formula, case, method, remark, result
Ru(acac)2(CO)2 adsorbed on Ru(10-15) precovered with 8.9 H per nm², "1.69 nm² cell, acac: acetylacetonate", r2SCAN+rVV10//rev-vdW-DF2, the same calculation in rev-vdW-DF2 missed its lab check on clean surfaces, adsorption energy (negative if bound) -3.25 eV
adsorbed AlCl on the Al-terminated ZrAl3(110) slab in the D0₂₃ structure, -, rev-vdW-DF2, "this method missed its lab check; some starts fell apart, so it may be short-lived", "adsorption energy (negative if bound) -1.86 eV; formation energy (against Al(s), HCl(g) and H2(g)) -1.47 eV"